Computed values

scalar-relativistic r2SCAN run on an isolated pair of neutral Be and Ta atoms, lowest electronic state found, head-on collision, by centre-of-mass energy (remark: not checked against measurements) finished: closest-approach distance at 300 eV = 0.576 Å, closest-approach distance at 1000 eV = 0.3846 Å, closest-approach distance at 3000 eV = 0.2461 Å
scalar-relativistic PBE0 run on two-atom system of uncharged Be and Hf in free space, lowest electronic state found, head-on collision, by centre-of-mass energy (remark: not checked against measurements) finished: closest-approach distance at 300 eV = 0.574 Å, closest-approach distance at 1000 eV = 0.383 Å, closest-approach distance at 3000 eV = 0.2451 Å
scalar-relativistic r2SCAN run on two-atom system of uncharged N and V in free space, lowest electronic state found, head-on collision, by centre-of-mass energy (remark: not checked against measurements) finished: closest-approach distance at 300 eV = 0.541 Å, closest-approach distance at 1000 eV = 0.3473 Å, closest-approach distance at 3000 eV = 0.2142 Å
scalar-relativistic Hartree-Fock run on two-atom system of uncharged O and Mn in free space, lowest electronic state found, head-on collision, by centre-of-mass energy (remark: not checked against measurements) finished: closest-approach distance at 3 eV = 1.363 Å, closest-approach distance at 10 eV = 1.185 Å, closest-approach distance at 30 eV = 0.973 Å, closest-approach distance at 100 eV = 0.732 Å, closest-approach distance at 300 eV = 0.553 Å, closest-approach distance at 1000 eV = 0.3728 Å
scalar-relativistic CCSD(T) run on two-atom system of uncharged Na and Mo in free space, lowest electronic state found, head-on collision, by centre-of-mass energy (remark: not checked against measurements) finished: closest-approach distance at 10 eV = 1.557 Å, closest-approach distance at 30 eV = 1.265 Å, closest-approach distance at 100 eV = 0.956 Å, closest-approach distance at 300 eV = 0.700 Å, closest-approach distance at 1000 eV = 0.489 Å, closest-approach distance at 3000 eV = 0.3199 Å
scalar-relativistic r2SCAN run on two-atom system of uncharged Ni and As in free space, lowest electronic state found, head-on collision, by centre-of-mass energy (remark: not checked against measurements) finished: closest-approach distance at 1000 eV = 0.562 Å, closest-approach distance at 3000 eV = 0.3924 Å
scalar-relativistic LDA run on two-atom system of uncharged He and Ru in free space, lowest electronic state found, head-on collision, by centre-of-mass energy (remark: not checked against measurements) finished: closest-approach distance at 1000 eV = 0.2675 Å, closest-approach distance at 3000 eV = 0.1505 Å
scalar-relativistic LDA run on two-atom system of uncharged Rh and Cs in free space, lowest electronic state found, head-on collision, by centre-of-mass energy (remark: not checked against measurements) finished: closest-approach distance at 1 eV = 1.831 Å, closest-approach distance at 3 eV = 1.767 Å, closest-approach distance at 10 eV = 1.635 Å, closest-approach distance at 30 eV = 1.451 Å, closest-approach distance at 100 eV = 1.208 Å, closest-approach distance at 300 eV = 0.975 Å
scalar-relativistic Hartree-Fock run on two-atom system of uncharged Na and Kr in free space, lowest electronic state found, head-on collision, by centre-of-mass energy (remark: not checked against measurements) finished: closest-approach distance at 1000 eV = 0.4678 Å, closest-approach distance at 3000 eV = 0.3062 Å
scalar-relativistic ωB97M-V run on an isolated pair of neutral Si and Ti atoms, lowest electronic state found, head-on collision, by centre-of-mass energy (remark: not checked against measurements) finished: closest-approach distance at 1000 eV = 0.4374 Å, closest-approach distance at 3000 eV = 0.2839 Å
scalar-relativistic MP2 run on two-atom system of uncharged Pd and Tl in free space, lowest electronic state found, head-on collision, by centre-of-mass energy (remark: not checked against measurements; lacks spin-orbit coupling, which matters here) finished: closest-approach distance at 1 eV = 1.995 Å, closest-approach distance at 3 eV = 1.906 Å, closest-approach distance at 10 eV = 1.739 Å, closest-approach distance at 30 eV = 1.531 Å, closest-approach distance at 100 eV = 1.264 Å, closest-approach distance at 300 eV = 1.007 Å
scalar-relativistic MP2 run on two-atom system of uncharged N and K in free space, lowest electronic state found, head-on collision, by centre-of-mass energy (remark: not checked against measurements) finished: closest-approach distance at 1000 eV = 0.334 Å, closest-approach distance at 3000 eV = 0.2022 Å
scalar-relativistic LDA run on an isolated pair of neutral F and Tl atoms, lowest electronic state found, head-on collision, by centre-of-mass energy (remark: not checked against measurements) finished: closest-approach distance at 300 eV = 0.736 Å, closest-approach distance at 1000 eV = 0.519 Å, closest-approach distance at 3000 eV = 0.3524 Å
scalar-relativistic CCSD(T) run on two-atom system of uncharged Na and Hf in free space, lowest electronic state found, head-on collision, by centre-of-mass energy (remark: not checked against measurements; lacks spin-orbit coupling, which matters here) finished: closest-approach distance at 3 eV = 1.965 Å, closest-approach distance at 10 eV = 1.581 Å, closest-approach distance at 30 eV = 1.287 Å, closest-approach distance at 100 eV = 0.979 Å
scalar-relativistic LDA run on two-atom system of uncharged As and Sb in free space, lowest electronic state found, head-on collision, by centre-of-mass energy (remark: not checked against measurements) finished: closest-approach distance at 1000 eV = 0.659 Å, closest-approach distance at 3000 eV = 0.4676 Å
scalar-relativistic LDA run on two-atom system of uncharged Si and V in free space, lowest electronic state found, head-on collision, by centre-of-mass energy (remark: not checked against measurements) finished: closest-approach distance at 1000 eV = 0.4389 Å, closest-approach distance at 3000 eV = 0.2874 Å